{"compound": "pristine m-ZrO2(-111)", "system": "ordered monolayer of the alcohol C12H26O (R-OH → RO* + H*, R = dodecyl, H* on a surface anion), 2.25 molecules per square nanometre, with 1 in the computational cell", "method": "BEEF-vdW on rev-vdW-DF2 geometries", "remark": "this kind of calculation missed its lab check; such changes were mostly too negative", "work function shift relative to the uncoated surface, from the vacuum potential step in the absence of band bending [eV]": -0.48}
{"compound": "bare (100) surface of TiN", "system": "ordered monolayer of the phosphonic acid C12H27O3P (R-PO(OH)2 → RPO3* + H2, R = dodecyl), 3.2 molecules per square nanometre, with 2 in the computational cell", "method": "rev-vdW-DF2", "remark": "this kind of calculation missed its lab check; such changes were mostly too negative", "overlayer-induced change in work function ΔW [eV]": 0.71}
{"compound": "bare (111) surface of Cu2O", "system": "ordered monolayer of the thiol C10H5F17S (R-SH → RS* + H*, R = 1H,1H,2H,2H-perfluorodecyl, H* on a surface anion), 3.23 molecules per square nanometre, with 1 in the computational cell", "method": "r²SCAN+rVV10 on rev-vdW-DF2 geometries", "remark": "this kind of calculation missed its lab check; such changes were mostly too negative; a non-stoichiometric surface may be more stable; includes a rearrangement of the surface", "work function shift relative to the uncoated surface, from the vacuum potential step in the absence of band bending [eV]": -0.53}
{"compound": "pristine m-HfO2(-111)", "system": "ordered monolayer of the phosphonic acid C18H39O3P (R-PO(OH)2 → RPO3H* + H*, R = octadecyl, H* on a surface anion), 4.58 molecules per square nanometre, with 2 in the computational cell", "method": "BEEF-vdW on rev-vdW-DF2 geometries", "remark": "this kind of calculation missed its lab check; such changes were mostly too negative; a proton has passed between the heads, so the equation gives their average form", "work function shift relative to the uncoated surface, from the vacuum potential step in the absence of band bending [eV]": -1.19}
{"compound": "clean Au(111)", "system": "ordered monolayer of the thiol C11H24S (R-SH → RS* + ½ H2, R = undecyl), 5.49 molecules per square nanometre, with 2 in the computational cell", "method": "optB88-vdW on rev-vdW-DF2 geometries", "remark": "this kind of calculation missed its lab check; without the metal adatoms that real thiolates bind; such changes were mostly too negative; noisy by about 0.05 eV; without the herringbone reconstruction", "overlayer-induced change in work function ΔW [eV]": -1.46}
{"compound": "clean Ru(0001)", "system": "ordered monolayer of the carboxylic acid C9H18O2 (R-COOH → RCOO* + ½ H2, R = octyl), 5.29 molecules per square nanometre, with 1 in the computational cell", "method": "BEEF-vdW on rev-vdW-DF2 geometries", "remark": "this kind of calculation missed its lab check; such changes were mostly too negative", "overlayer-induced change in work function ΔW [eV]": -1.64}
{"compound": "bare (10-10) surface of GaN", "system": "ordered monolayer of the thiol C8H18S (R-SH → RS* + H*, R = octyl, H* on a surface anion), 3.04 molecules per square nanometre, with 1 in the computational cell", "method": "r²SCAN+rVV10 on rev-vdW-DF2 geometries", "remark": "this kind of calculation missed its lab check; such changes were mostly too negative", "work function shift relative to the uncoated surface, from the vacuum potential step in the absence of band bending [eV]": -0.17}
{"compound": "bare α-Al2O3(0001)", "system": "ordered monolayer of the thiol C11H22S (R-SH → RS* + H*, R = undec-10-enyl, H* on a surface anion), 5.11 molecules per nm², 1 per cell", "method": "optB88-vdW on rev-vdW-DF2 geometries", "remark": "this kind of calculation missed its lab check; such changes were mostly too negative", "work function shift relative to the uncoated surface, from the vacuum potential step in the absence of band bending [eV]": 0.85}
{"compound": "clean Ag(111)", "system": "ordered monolayer of the phosphonic acid C8H19O3P (R-PO(OH)2 → RPO3H* + ½ H2, R = octyl), 3.97 molecules per square nanometre, with 2 in the computational cell", "method": "r²SCAN+rVV10 on rev-vdW-DF2 geometries", "remark": "this kind of calculation missed its lab check; such changes were mostly too negative", "overlayer-induced change in work function ΔW [eV]": -0.50}
{"compound": "silanol-terminated (101) alpha-cristobalite SiO2 with 4.9 Q³ Si-OH sites per nm²", "system": "ordered monolayer of the silanetriol C12H12O3Si (O-H* + R-Si(OH)3 → O-Si(OH)2R* + H2O, R = biphenyl-4-yl), 4.9 molecules per square nanometre, with 2 in the computational cell", "method": "optB88-vdW on rev-vdW-DF2 geometries", "remark": "this kind of calculation missed its lab check; such changes were mostly too negative; the silanes aren't cross-linked; includes a rearrangement of the surface", "work function shift relative to the uncoated surface, from the vacuum potential step in the absence of band bending [eV]": -0.70}
{"compound": "pristine m-WO3(001)", "system": "ordered monolayer of the carboxylic acid C11H5F17O2 (R-COOH → RCOO* + H*, R = 1H,1H,2H,2H-perfluorodecyl, H* on a surface anion), 1.84 molecules per square nanometre, with 1 in the computational cell", "method": "r²SCAN+rVV10 on rev-vdW-DF2 geometries", "remark": "this kind of calculation missed its lab check; such changes were mostly too negative; protons moved, so the layer isn't quite the equation's product", "work function shift relative to the uncoated surface, from the vacuum potential step in the absence of band bending [eV]": -1.03}
{"compound": "bare Cu(100)", "system": "ordered monolayer of the phosphonic acid C10H6F17O3P (R-PO(OH)2 → RPO3* + H2, R = 1H,1H,2H,2H-perfluorodecyl), 3.16 molecules per nm², 1 per cell", "method": "optB88-vdW on rev-vdW-DF2 geometries", "remark": "this kind of calculation missed its lab check; such changes were mostly too negative; noisy by about 0.05 eV", "overlayer-induced change in work function ΔW [eV]": 1.67}
{"compound": "H-terminated Si(111) (one H per surface Si atom)", "system": "ordered monolayer of the alkene C12H7F17 (Si-H* + R-CH=CH2 → Si-CH2CH2R*, R = 1H,1H,2H,2H-perfluorodecyl), 3.13 molecules per square nanometre, with 2 in the computational cell", "method": "r²SCAN+rVV10 on rev-vdW-DF2 geometries", "remark": "this kind of calculation missed its lab check; such changes were mostly too negative", "work function shift relative to the uncoated surface, from the vacuum potential step in the absence of band bending [eV]": 0.69}
{"compound": "clean Ta(110)", "system": "ordered monolayer of the phosphonic acid C8H19O3P (R-PO(OH)2 → RPO3H* + ½ H2, R = octyl), 5.21 molecules per square nanometre, with 2 in the computational cell", "method": "r²SCAN+rVV10 on rev-vdW-DF2 geometries", "remark": "this kind of calculation missed its lab check; such changes were mostly too negative", "overlayer-induced change in work function ΔW [eV]": -2.85}
{"compound": "clean Mo(110)", "system": "ordered monolayer of the sulfonic acid C8H18O3S (R-SO3H → RSO3* + ½ H2, R = octyl), 4.09 molecules per square nanometre, with 2 in the computational cell", "method": "BEEF-vdW on rev-vdW-DF2 geometries", "remark": "this kind of calculation missed its lab check; such changes were mostly too negative", "overlayer-induced change in work function ΔW [eV]": -2.75}
{"compound": "bare wurtzite ZnO(10-10)", "system": "ordered monolayer of the phosphonic acid C12H27O3P (R-PO(OH)2 → RPO3H* + H*, R = dodecyl, H* on a surface anion), 2.39 molecules per square nanometre, with 2 in the computational cell", "method": "r²SCAN+rVV10 on rev-vdW-DF2 geometries", "remark": "this kind of calculation missed its lab check; such changes were mostly too negative", "work function shift relative to the uncoated surface, from the vacuum potential step in the absence of band bending [eV]": -0.39}